[r2SCAN] Co2As [P4/nmm]: net magnetic moment = 0.0 μB per atom
[PBE] MgPd₂Sb [No. 225]: net magnetic moment = 0.0 μB per atom
[r2SCAN] Ru₂ZrSb [No. 139]: net magnetic moment = 0.2 μB per atom
[PBE] orthorhombic Sr₂Si: net magnetic moment = 0.0 μB per atom
[r2SCAN] dhcp Nd [P63/mmc] (remark: 4f moments left out): net magnetic moment = 0.0 μB per atom
[r2SCAN+rVV10] Hg₃O [No. 152]: net magnetic moment = 0.0 μB per atom
[r2SCAN] Ba₂La₃Sb₃As [No. 193] (remark: the magnetic order is undecided): net magnetic moment = 0.1 μB per atom
[r2SCAN+rVV10] KIF [No. 139]: net magnetic moment = 0.0 μB per atom
[r2SCAN] Os₂NbAl [No. 225]: net magnetic moment = 0.0 μB per atom
[PBE] Na₁₃Zn₄As₃ [No. 160]: net magnetic moment = 0.0 μB per atom
[r2SCAN+rVV10] KCuZrS₃ [No. 63]: net magnetic moment = 0.0 μB per atom
[PBEsol] KNdRu4P4 [C2/m] (remark: 4f moments left out): net magnetic moment = 0.0 μB per atom
[PBE] Li₂AgAs [No. 194]: net magnetic moment = 0.0 μB per atom
[r2SCAN+U] Ba₂Co₂O₅ [No. 46]: net magnetic moment = 0.1 μB per atom
[r2SCAN] KBCl₄ [No. 121]: net magnetic moment = 0.0 μB per atom
[LDA] A15 V3Sb [Pm-3n]: net magnetic moment = 0.0 μB per atom
[r2SCAN] InAlSnCl₆ [No. 33]: net magnetic moment = 0.0 μB per atom
[r2SCAN+rVV10] CsAg₅Te₃ [No. 136]: net magnetic moment = 0.0 μB per atom
[PBE0] HfZr2Si3O12 [Fddd]: net magnetic moment = 0.0 μB per atom
[r2SCAN] KSmGeSe₄ [No. 4] (remark: 4f moments left out): net magnetic moment = 0.0 μB per atom
[r2SCAN+U] Li₅Mn₃O₈ [No. 1] (remark: the magnetic order is undecided): net magnetic moment = 0.6 μB per atom
[r2SCAN+U] Y₂CuTiO₆ [No. 11]: net magnetic moment = 0.0 μB per atom
[PBE] KBiHf₂O₆ [No. 31]: net magnetic moment = 0.0 μB per atom
[PBE] Ni₂ZnSn [No. 225]: net magnetic moment = 0.0 μB per atom